HfGeTe (0 0 1) (space group P4/nmm, No. 129)
functional: DFT-PBEsol
vacuum work function: 4.69 eV

Ca<sub>3</sub>Ga<sub>2</sub>Te<sub>2</sub>O<sub>12</sub> (space group I4<sub>1</sub>/acd, No. 142)
functional: DFT-r2SCAN
cell volume per atom: 13.0 Å³/atom

Ba<sub>12</sub>Zn<sub>11</sub>Zr<sub>2</sub>SnS<sub>28</sub> (space group Fmm2, No. 42)
functional: HSEsol
cell volume per atom: 24.1 Å³/atom

RaBaPt (space group F-43m, No. 216)
functional: r²SCAN+rVV10
crystallographic density D<sub>x</sub>: 8.08 g/cc
ΔE vs. competing phases: 30 meV/atom
cohesion energy: 3.94 eV/atom
DOS at the Fermi level: 0.57 per eV per atom

RbKSe2 (space group P-62m)
functional: r²SCAN+rVV10
crystallographic density D<sub>x</sub>: 3.25 g/cc
ΔE vs. competing phases: 5 meV/atom
cohesion energy: 2.89 eV/atom

Ti<sub>2</sub>W (0001) (space group P-3m1, No. 164)
functional: DFT-r2SCAN
vacuum work function: 3.42 eV

Zn<sub>2</sub>TlSb<sub>2</sub> (space group I4cm, No. 108)
functional: r²SCAN+rVV10
cell volume per atom: 25.8 Å³/atom

BeGa<sub>2</sub>GeAs<sub>4</sub> (space group I-42m, No. 121)
functional: DFT-r2SCAN
compression modulus: 74 GPa